{"compound": "CdLuPd", "space_group": "No. 189", "method": "PBEsol with the coupling to phonons", "Sommerfeld coefficient [mJ/(mol K²)]": 8.33}
{"compound": "Al₂As₂Sr", "space_group": "No. 194", "system": "temperature: 300, grain: 50", "method": "r2SCAN+rVV10", "r2SCAN-BTE phonon thermal conductivity at 300 K, maximised over all directions [W/mK]": 12.41, "average LTC at 300 K excluding isotope scattering, from r2SCAN Boltzmann transport calculations [W/mK]": 10.96, "four-phonon scattering rate of heat-carrying phonons normalized to their total rate at 300 K (Boltzmann equation, r2SCAN functional) [%]": 7, "r2SCAN BTE mean free path Λ50 at 50% thermal conductivity accumulation at 300 K [nm]": 46.0, "r²SCAN+vdW ratio κph(50 nm grains)/κph(bulk) at 300 K [%]": 49}
{"compound": "PbPd", "space_group": "No. 194", "method": "r2SCAN, from the elastic constants", "vL (polycrystal) [km s⁻¹]": 3.24, "transverse elastic wave velocity vt of the polycrystalline material [km s⁻¹]": 1.41, "Debye temperature θD calculated from elastic constants [K]": 164}
{"compound": "AuPb", "space_group": "No. 194", "method": "DFT (PBEsol)", "ξ_clean [nm]": 2726, "λ⟨ω²⟩ [meV²]": 27, "clean-limit London penetration depth [nm]": 33, "ω_log [meV]": 5.9}
{"compound": "mercury dithiocyanate", "space_group": "No. 12", "method": "r2SCAN, of the electrons alone", "linear birefringence": 0.636, "refractive index": 1.944}
{"compound": "BrCdI", "space_group": "No. 59", "method": "r2SCAN+rVV10", "formation energy [eV per atom]": -0.82}
{"compound": "LiMoN₂", "space_group": "No. 166", "method": "r2SCAN meta-GGA", "ρ_calc [g/cm³]": 5.65, "E_coh [eV per atom]": 4.78, "N(EF) [per eV per atom]": 0.53}
{"compound": "LiZrCoH5", "space_group": "Imm2", "method": "r2SCAN meta-GGA", "ρ_calc [g/cm³]": 4.34, "signed distance to the hull of all other phases (positive above) [meV atom⁻¹]": 71, "E_coh [eV per atom]": 3.31, "N(EF) [per eV per atom]": 0.12}